* isolated slab with 8 metal-atom layers built from bulk P21/c Hf0.5Zr0.5O2 in the (011) orientation, Hf and Zr on alternating planes, each surface covered with 3 NH3 per 38 Å² cell: one-shot HSE06 on r²SCAN+rVV10 orbitals and geometries (remark: not checked against measurements; sensitive to the arrangement of H) shift in bulk-based ionization potential from the bare-slab value (averaged over both surfaces) -1.89 eV